With HSE06 hybrid DFT, we obtain for the (010) face of SrS₃ (strontium trisulfide) [Aea2] (film thickness 16.1 Å) a surface energy of 0.26 J/m².